Calculated properties

When the etch step (*O)SiCl3 + HCl(g) → *OH + SiCl4(g) (HCl breaking the last Si-O back bond; once the site has reacted with 1 HCl) on α-quartz SiO2(0001) surface with 9.7 geminal OH groups per nm² (1.44 nm² slab model) is calculated with transition-state theory on HSE06-D3(BJ)//r2SCAN+rVV10 with a CCSD(T) cluster correction (remark: r2SCAN+rVV10 missed its lab check on barriers; a higher saddle may lie on the way), the common logarithm of the rate in s⁻¹ per empty site for crossing the barrier from the gas at 1 Torr and 25 °C is -34.4, the common logarithm of the rate in s⁻¹ per empty site for crossing the barrier from the gas at 1 Torr and 250 °C is -18.8, the common logarithm of the rate in s⁻¹ per empty site for crossing the barrier from the gas at 1 Torr and 600 °C is -10.4, the log10 of the rate constant in s⁻¹ for reaction from the adsorbed state at 25 °C is -29.9, the log10 of the rate constant in s⁻¹ for reaction from the adsorbed state at 250 °C is -12.1 and the log10 of the rate constant in s⁻¹ for reaction from the adsorbed state at 600 °C is -2.7.
We ran transition-state theory on RPBE//r2SCAN+rVV10 on the reaction GeH3SiH3(g) → GeH2SiH3* + H* (dissociative adsorption) at the two atoms of one dimer (bare Ge and bare Ge) on clean Ge(001)-(2×1) (lateral cell area of 2.56 nm²) (remark: r2SCAN+rVV10 missed its lab check on barriers) and found that its lg(r/s⁻¹) per free surface site, gas → TS, 1 Torr, 300 °C is -5.1, its lg(r/s⁻¹) per free surface site, gas → TS, 1 Torr, 400 °C is -4.1 and its lg(r/s⁻¹) per free surface site, gas → TS, 1 Torr, 500 °C is -3.4.